tetragonal IrInO₄ (No. 109), (110) surface plane, 4.6 Å film by optB88-vdW → conduction band minimum below the vacuum level 6.31 eV
c-Zr₃N₄, platinum incorporated on the zirconium sublattice, 1 in 12 by DFT-HSE06 → theoretical widest band gap in the vicinity of the Fermi level 1.279 eV, theoretical electronic gap between occupied and empty levels 1.279 eV; vs lab value: undoped Zr3N4 (cubic Th3P4 type, I-43d): band gap = 1.6 eV (direct; spectroscopy combined with theory, soft X-ray spectroscopy)
CdZn3Se2Te2 (R3m) by DFT-PBEsol → wavenumber of the lowest-lying optical phonon at the Brillouin zone centre (negative if imaginary) 30.57 cm⁻¹
Ag6AsPO6 (R3) by DFT-PBEsol → mean atomic volume 13.6 Å3/atom